Computed values

DFT-HSE06 gives Te on P's site next to a vacancy of Ga in zinc-blende GaP (F-43m) (charge -1, spin 1/2, about Cs symmetry, nucleus: P with 3 Ga at 2.35 Å, with the most spin) (remark: the isotropic part lacks core polarization) a ³¹P A-tensor principal component of least magnitude of 180 MHz, a ³¹P principal hyperfine coupling constant (intermediate in magnitude) of 180 MHz and a strongest principal phosphorus-31 hyperfine coupling of 833 MHz.